First-principles data

O out-diffusion at the W(110) surface, O_sub → O_ads between lowest-energy sites, starting depth ≤ 2.15 Å, weakest-bound of 6 adatoms per cell (10.5 nm⁻²), the rest coadsorbed by RPBE on rescaled rev-vdW-DF2 geometries (remark: not checked against measurements; the saddle leads to a state with another adatom moved; not the effective barrier, as the route passes a lower minimum that would trap the atom) => ETS − EIS without zero-point energy -0.03 eV